With DD-r2SCANH with spin-orbit coupling, we obtain for Ba4P2O (Cmce) a calculated band gap of 1.88 eV. Calculations on Zr5Sb3P (P6_3/mcm) with DFT (r2SCAN) yield a bulk modulus of 119 GPa. With r2SCAN+rVV10, we obtain for LuCr3Se6 (R-3) a largest atomic moment of 2.94 μB, a magnetisation of 0.48 T and a lead of parallel spins over the best other order of 18 meV per magnetic atom. With r2SCAN+rVV10, we obtain for Cs2MnCrO4 (Cmc21) a formation energy of -2.04 eV per atom. With DFT (r2SCAN), we obtain for Hf3Os2Ge3 (Cmcm) a volume of 17.2 Å³ per atom. With DFT (r2SCAN), we obtain for Mn2Pt2Al (I4/mmm) a largest atomic moment of 3.89 μB, a magnetisation of 0.00 T, a size of the spin polarisation at Fermi level of 0.0 % and a lead of parallel spins over the best other order of -329 meV per magnetic atom. With DFT (r2SCAN), we obtain for BaSrMo2O6 (P4/mmm) (no spin) a volume of 12.8 Å³ per atom. With PBE+U, we obtain for AgCoF5 (C2/c) a formation energy of -1.84 eV per atom.